DFT-PBE predicts that the (100) surface of GaAl2Sb2As in Imm2 (6.4 Å film) has an E_vac − E_VBM of 4.98 eV.
DFT (LDA) gives the (010) surface of anticotunnite sodium sulfide (10.8 Å film) an E_vac − E_VBM of 4.25 eV.
DFT (LDA) predicts that the (11-20) surface of Ga2GeTe in R3m (8.3 Å film) has an E_vac − E_VBM of 4.85 eV.
DFT-PBEsol predicts that the (11-20) surface of AuAlO2 in R-3m (5.8 Å film) has an E_vac − E_VBM of 4.76 eV.
DFT-r2SCAN gives the (11-20) surface of HfSiC2 in R3m (9.9 Å film) an E_vac − E_VBM of 3.79 eV.
PBE+D3(BJ) predicts that a slab model of the (001) surface of ZnP2 (zinc diphosphide) (about 14 Å thick, with Sb for the outermost P) has an E_vac − E_VBM of 4.36 eV.
HSE06@PBE predicts that a neutral vacancy on the Se sublattice (V_Se) (next to 1 Bi and 2 Sb) in a sheet of BiSbSe2Te (20-atom cell) has an E_vac − E_VBM of 4.90 eV.
WC predicts that the (11-20) surface of Ga2AlN3 in P3m1 (8.0 Å film) has an E_vac − E_VBM of 5.55 eV.
r2SCANh gives the (110) surface of Sc2AlN3 in I4/mmm (11.0 Å film) an E_vac − E_VBM of 4.14 eV.
HSE06@PBE gives the (11-20) surface of wurtzite boron nitride (5.1 Å film) an E_vac − E_VBM of 7.46 eV.
HSE06@PBE predicts that a sheet of rhombohedral Bi2Te3 in R-3m (1 layer) has an E_vac − E_VBM of 5.65 eV. In the lab, Bi2Te3 (R-3m) shows an ionisation energy of 5.3 eV (photoemission threshold).
rSCAN predicts that a sheet of rhombohedral Bi2Se3 in R-3m (2 layers) has an E_vac − E_VBM of 5.90 eV.
r2SCAN+D3(BJ) gives a sheet of alpha-PtO2 in P-3m1 (4 layers) an E_vac − E_VBM of 7.25 eV.
TPSS gives the (111) surface of Sr2FeH6 in Fm-3m (8.6 Å film) (remark: doubtful) an E_vac − E_VBM of 2.34 eV.
PBE+D3(BJ) predicts that a freestanding sheet of ordered BiSbSe1.5Te1.5 in Pm (2 layers) (remark: doubtful) has an E_vac − E_VBM of 5.02 eV.
DFT-PBEsol gives the (001) surface of GeSiN2O in P21 (9.6 Å film) an E_vac − E_VBM of 6.52 eV.
PBE+D3(BJ) gives a freestanding sheet of MgSn3O4 in Pmm2 (1 layer) (remark: doubtful) an E_vac − E_VBM of 5.32 eV.
DFT-PBE gives the (100) surface of In2GaAsSb2 in Imm2 (8.9 Å film) an E_vac − E_VBM of 4.60 eV.
PBE+rVV10L predicts that a freestanding sheet of tetragonal tin monoxide (2 layers) has an E_vac − E_VBM of 4.58 eV. In the lab, SnO (P4/nmm) shows an ionisation energy of 4.65 eV (film, p-type, measured in air, photoelectron spectroscopy in air).
DFT-PBE predicts that a freestanding sheet of ordered Hf0.5Zr0.5Se0.5S1.5 has an E_vac − E_VBM of 6.14 eV.
DFT-PBEsol predicts that the (010) surface of α-tin monosulfide in Pnma (8.1 Å film) has an E_vac − E_VBM of 5.16 eV. When SnS (Pnma) is measured, the ionisation energy is 4.71 eV (single crystal, 300 K, XPS).
rev-vdW-DF2 gives a freestanding sheet of ordered Sn0.5Ge0.5S in Pmc21 (3 layers) (remark: doubtful) an E_vac − E_VBM of 4.06 eV.
DFT (LDA) predicts that the (110) surface of YScN2 in P4/mmm (7.0 Å film) has an E_vac − E_VBM of 3.52 eV.
DFT-PBEsol gives the (11-20) surface of KBiS2 (potassium bismuth sulfide) in R-3m (10.4 Å film) an E_vac − E_VBM of 4.35 eV.
DFT-PBE predicts that the (11-20) surface of LiSbTe2 in P-3m1 (4.3 Å film) has an E_vac − E_VBM of 4.82 eV.
DFT-PBEsol predicts that a (100) film of In2AlN3 (about 10 Å thick (on the ordered crystal's own axes), with Ga for the outermost In) has an E_vac − E_VBM of 5.61 eV.
DFT-PBEsol predicts that a slab model of the (100) surface of Ga2O3 (gallium oxide) (about 12 Å thick, with In for the outermost Ga) has an E_vac − E_VBM of 6.76 eV.
DFT-PBEsol gives the (010) surface of ordered GeS0.2Te0.8 in Cm (8.1 Å film) an E_vac − E_VBM of 4.63 eV.
DFT-r2SCAN predicts that a (11-20) film of SrPbCl4 (about 8 Å thick ({110} on the underlying cubic axes), with Hg for the outermost Pb) has an E_vac − E_VBM of 6.61 eV.
DFT-r2SCAN predicts that the (010) surface of ordered Mg0.5Zn0.5O in C2/m (6.0 Å film) has an E_vac − E_VBM of 5.06 eV.
DFT-PBE predicts that the (010) surface of ordered Zr0.5Hf0.5O2 in Pmmn (3.5 Å film) has an E_vac − E_VBM of 6.28 eV.
PW91 predicts that the (111) surface of CaCl2 in Fm-3m (7.6 Å film) has an E_vac − E_VBM of 7.42 eV.